First-principles data

pristine molybdenum (110) substrate, surface Mo atom (bonded to 10 Mo, and to 2 O of the adsorbate; 0.1 Å above the adsorbate-free surface's top heavy atom; one of 2 alike) beside reacted RuO4 (split into ORu (on Mo) and 3 × O (on Mo)), coverage 0.89 per nm² | PBEsol ΔSCF on r²SCAN+rVV10 geometries (remark: its lab check passed, but had no case like this; other products may be lower) | Mo 3d5/2 core-level binding energy (CLBE, Fermi-level reference, aligned to one measured peak) 228.11 eV | EB(Mo 3d5/2) − EB(substrate Mo 3d5/2) 0.21 eV